CaSc₂Zn₉ intermetallic (C2/m), (100)-oriented surface, film thickness 4.3 Å by BLYP -> vacuum work function 2.81 eV
magnesium nitride Mg₃N₂ (R-3c), (11-20)-oriented surface, film thickness 8.1 Å by r2SCAN meta-GGA -> valence band maximum below the vacuum level 2.95 eV
SrSnSeTe (Pmm2), neutral Sn-on-Te antisite, 32-atom cell, from the pure elements by DFT-LDA (remark: doubtful: it includes the strain energy of another functional's geometry) -> defect formation energy 2.71 eV
CsAcSSe (R3m), S_{Se}⁰, relative to the pure elements, supercell of 28 atoms by r2SCAN meta-GGA -> defect formation energy -0.16 eV
sodium indium iodide NaIn₂I₃ (Immm) by DFT-LDA (remark: without LO-TO splitting) -> highest phonon wavenumber at q = 0 (without LO–TO splitting) 147 cm⁻¹
gold indium telluride AuInTe₂, Te_{In}⁰ in a sheet, 32-atom supercell by r2SCAN+D3(BJ) -> electron affinity χ 4.33 eV
molybdenum oxide MoO₃ (Pnna), Fᵢ⁰, 32-atom supercell by MS0 (remark: doubtful) -> total spin moment m_s of the cell 0.334 Bohr magnetons, highest spin magnetic moment among all atomic sites 0.048 Bohr magnetons
Ti₄Fe₅Ga intermetallic (P4/mmm), (110)-oriented surface, film thickness 6.2 Å by DFT (PBEsol) -> DOS within ~0.2 eV of E_F 1.144 states/eV per atom, near-E_F spin polarization -50.15 %, highest spin magnetic moment among all atomic sites 1.459 Bohr magnetons
titanium tungsten aluminum carbide Ti₂W₂AlC₃ (P6₃mc) by DFT (PBEsol) -> B_0 238 GPa
AlB2-type PuB₂, N_{B}, 1 out of 24 by r2SCAN meta-GGA (remark: not the ground state; doubtful: the cells may be in different spin or electronic states, so their differences needn't come from the stated change) -> DOS within ~0.4 eV of E_F 0.784 states/eV per atom, near-E_F spin polarization 56.24 %, total spin moment m_s of the cell 47.87 Bohr magnetons, highest spin magnetic moment among all atomic sites 4.177 Bohr magnetons
B1 KBr (001) surface, film thickness 16.4 Å by HSE06 hybrid DFT -> mean distance to the closest neighbouring atom 3.318 angstrom, vertical distance between the film's topmost and bottommost nuclei 13.39 angstrom, minimum interatomic distance 3.295 angstrom
L12 Fe₃Ni (111) surface (Pm-3m), film thickness 4.0 Å by DFT (PBEsol) -> mean distance to the closest neighbouring atom 2.469 angstrom, vertical distance between the film's topmost and bottommost nuclei 2.132 angstrom, minimum interatomic distance 2.468 angstrom
TaMoS₃Te (P2/m), 2D slab, thickness 1 layer by r2SCAN+rVV10 -> DOS within ~0.2 eV of E_F 0.512 states/eV per atom
ScCo₆Ge₄Si₂ (P6/mmm) by DFT (PBEsol) -> DOS within ~0.4 eV of E_F 0.649 states/eV per atom, Hill shear modulus 120.0 GPa, isotropic Young's modulus in the Voigt–Reuss–Hill (VRH) scheme 298.4 GPa, elastic tensor component C11 345.5 GPa, elastic tensor component C12 101.1 GPa, elastic tensor component C13 99.20 GPa
L12 CrNi3 (Pm-3m), Mn substituting for Cr, 1 in 8 by HISS (remark: doubtful: the cell isn't fully relaxed) -> DOS within ~0.4 eV of E_F 0.263 states/eV per atom, near-E_F spin polarization -32.30 %, total spin moment m_s of the cell 58.01 Bohr magnetons, highest spin magnetic moment among all atomic sites 4.514 Bohr magnetons
β-Mn-type Mo₃Al₂C, Zn_{Al}, 1 out of 16 by DFT (PBEsol) (remark: doubtful: the cells may differ in a second way, such as a distortion that only some of them made, so their differences needn't come from the stated change) -> substitution energy E_sub 0.09 eV
tantalum selenide TaSe₂ (P-6m2) by DFT (PBEsol) -> DOS within ~0.4 eV of E_F 0.668 states/eV per atom
ZrTi₂SiO₈ (010) surface (Cmmm), film thickness 9.7 Å by HSE06 hybrid DFT -> valence band maximum below the vacuum level 7.77 eV
palladium platinum germanide Pd₂PtGe₂ (Cmc2₁), (010)-oriented surface, film thickness 20.4 Å by DFT (PBEsol) -> DOS within ~0.2 eV of E_F 0.312 states/eV per atom
zirconium zinc oxide Zr₃Zn₂O (P4₁32) by r2SCAN meta-GGA -> lattice parameter a 7.289 angstrom, D_calc 7.212 g/cc, mean distance to the closest neighbouring atom 2.413 angstrom, minimum interatomic distance 2.275 angstrom
ScNi2B (P3212), Co substituting for Ni, 1 in 18 by HSE06 hybrid DFT -> calculated HOMO-LUMO gap 0.000 eV
VMo (Pm-3m), (110) surface, 6.4 Å film by DFT (PBEsol) -> surface energy σ 3.09 J m⁻²
wolframite-type MgWO₄ (P2/c) by DFT-LDA (remark: doubtful: it includes the strain energy of another functional's geometry) -> formation energy from the elements -2.81 eV atom⁻¹; vs expt.: formation enthalpy -345.2 kcal/mol (298 K)
HfS₂Cl₂, I_{Cl} in a sheet, 1 out of 12 by DFT (PBEsol) -> electron affinity χ 4.26 eV
francium rubidium potassium bromide FrRbK₂Br₄ (P2/m) by PET-MAD-S 1.6 (machine-learned potential) -> formation energy from the elements -2.05 eV atom⁻¹
Pb₈S₄SeTe₃ (P-1), Se_{Pb}⁰ (site 1 of 4), 32-atom supercell by HSEsol -> calculated largest energy gap near the Fermi level 0.756 eV, calculated HOMO-LUMO gap 0.756 eV
Cs₂TeCl₄I₂ (I4/mmm) by DFT (PBEsol) (remark: without LO-TO splitting) -> highest phonon wavenumber at q = 0 (without LO–TO splitting) 258 cm⁻¹
chromium palladium telluride Cr₂PdTe₆ (P-31m), 2D slab, thickness 1 layer by MS-B86bl (remark: doubtful: it includes the strain energy of another functional's geometry) -> formation energy from the elements -0.32 eV atom⁻¹
KSb₂Se₄ (P-1), Se_{Sb}⁰ (5-fold site), relative to the pure elements, supercell of 28 atoms by DFT (PBEsol) -> defect formation energy 1.52 eV
copper cadmium aluminum sulfide CuCd₂AlS₄ (I-4) by HSE06 hybrid DFT (remark: doubtful: the differences between the cells may be largely numerical noise or rounding) -> Hill shear modulus 25.34 GPa, isotropic Young's modulus in the Voigt–Reuss–Hill (VRH) scheme 69.09 GPa, elastic tensor component C11 118.2 GPa, elastic tensor component C12 86.88 GPa, elastic tensor component C13 71.75 GPa, elastic tensor component C33 85.57 GPa
Mg₈LaAg₄ intermetallic (I4/mmm) by HSE06 hybrid DFT -> formation energy from the elements -0.20 eV atom⁻¹
cobalt nickel telluride CoNi₂Te₂ (Ibam), (010)-oriented surface, film thickness 20.7 Å by r2SCAN meta-GGA -> surface energy σ 0.38 J m⁻²